Simulation summary

Compound	Symmetry	Case	Functional	Substitution energy [eV]
Ag3AsS4	Pmn21	Se substituting for S (site 1 of 3), 1 in 16	r²SCAN+D4	0.24
AgCa2ScTe4	P2/m	calcium-site sodium (site 2 of 2), 1/8 substitution	PBEsol	1.85